α-SiO<sub>2</sub>(0001) (quartz) with 9.7 geminal Si–OH groups per nm², surface O atom (bonded to Si, and to O of the adsorbate; 1.8 Å below the adsorbate-free surface's top heavy atom) beside adsorbed atomic O, at a coverage of 0.70/nm² / r²SCAN on r²SCAN+rVV10 geometries (remark: at best metastable, as a reacted form is lower; a bond of the surface opens; less sure, as electrons probably drifted into a level that the hole pulls down) / Bader charge of O (with the core hole, counting its charge): -0.47 e